Calculated properties

* Ga4Te3 (gallium telluride) [#58]: r2SCAN+rVV10 volume 26 A^3/atom